We ran DFT-r2SCAN on cubic CaRu4Y (F-43m) and found that its enthalpy of formation is -0.10 eV per atom.